DFT results

crystal	case	theory	remark	energy of adsorption, negative when adsorption is favorable [eV]
α-cristobalite SiO<sub>2</sub>(101) (4.9 single silanols per nm²) with adsorbed SiH<sub>2</sub>Br<sub>2</sub>	molecularly adsorbed at 0.61 per nm²	r2SCAN+rVV10	this method missed its lab check	-0.46
Si<sub>2</sub>H<sub>6</sub> on the fully Si–H terminated Si(111) surface	molecularly adsorbed at 0.87 per nm²	r2SCAN+rVV10	not checked against measurements	-0.19
AlMe2Cl adsorbed on bare amorphous HfO2	molecularly adsorbed at 0.84 per nm²	RPBE-D3//r2SCAN+rVV10	not checked against measurements; one small patch, and a learned potential made the glass; counts from the monomer, though the vapour can be largely dimers	-2.69